{"formula": "CoPt2Ni5", "sg": "Cmmm", "xc": "PET-OMat-S (machine-learned potential)", "remark": "without LO-TO splitting", "highest optical phonon frequency at Γ [1/cm]": 268}
{"formula": "TiZr4LuGe4", "sg": "P4/m", "xc": "SevenNet-l3i5 (machine-learned potential)", "remark": "without LO-TO splitting", "highest optical phonon frequency at Γ [1/cm]": 237}
{"formula": "Cu3Au3P2S8", "sg": "P1", "xc": "PET-OMat-S (machine-learned potential)", "remark": "without LO-TO splitting", "highest optical phonon frequency at Γ [1/cm]": 563}
{"formula": "B2 RuGa", "sg": "Pm-3m", "case": "-1.5% biaxial strain in the (001) plane", "xc": "optB88-vdW", "remark": "without LO-TO splitting", "highest optical phonon frequency at Γ [1/cm]": 219}
{"formula": "Be3ZnS2Te2", "sg": "P3m1", "xc": "SevenNet-0 (machine-learned potential)", "remark": "without LO-TO splitting", "highest optical phonon frequency at Γ [1/cm]": 536}
{"formula": "NiSr2O3Br", "sg": "P4/nmm", "xc": "PBEsol", "remark": "without LO-TO splitting", "highest optical phonon frequency at Γ [1/cm]": 570}
{"formula": "EuSe2", "sg": "I4/mmm", "xc": "MACE-MPA-0 (machine-learned potential)", "remark": "without LO-TO splitting", "highest optical phonon frequency at Γ [1/cm]": 145}
{"formula": "Mo5Nb", "sg": "Cmmm", "xc": "PET-OMat-S (machine-learned potential)", "remark": "without LO-TO splitting", "highest optical phonon frequency at Γ [1/cm]": 255}
{"formula": "Ta2PbO6", "sg": "P4/mmm", "xc": "optB88-vdW", "remark": "without LO-TO splitting", "highest optical phonon frequency at Γ [1/cm]": 877}
{"formula": "C4H10Br2CuN10", "sg": "P-1", "case": "P = 2 GPa", "xc": "MACE-MPA-0+D3(BJ) (machine-learned potential)", "remark": "without LO-TO splitting", "highest optical phonon frequency at Γ [1/cm]": 3486}
{"formula": "AlSc4CuTe8", "sg": "P-42m", "xc": "PET-OMat-S (machine-learned potential)", "remark": "without LO-TO splitting", "highest optical phonon frequency at Γ [1/cm]": 294}
{"formula": "Ta2Pb2BaO8", "sg": "R3m", "xc": "SevenNet-l3i5+D3(BJ) (machine-learned potential)", "remark": "without LO-TO splitting", "highest optical phonon frequency at Γ [1/cm]": 896}
{"formula": "Ni8Ge", "sg": "I4/mmm", "xc": "SevenNet-l3i5 (machine-learned potential)", "remark": "without LO-TO splitting", "highest optical phonon frequency at Γ [1/cm]": 254}
{"formula": "In5Au6", "sg": "C2/m", "xc": "MACE-MPA-0 (machine-learned potential)", "remark": "without LO-TO splitting", "highest optical phonon frequency at Γ [1/cm]": 157}
{"formula": "Rh7Si", "sg": "Fm-3m", "xc": "GFN1-xTB (tight binding)", "remark": "without LO-TO splitting", "highest optical phonon frequency at Γ [1/cm]": 236}
{"formula": "Fe5Cr3", "sg": "Cmmm", "xc": "MEAM (force field)", "remark": "without LO-TO splitting", "highest optical phonon frequency at Γ [1/cm]": 234}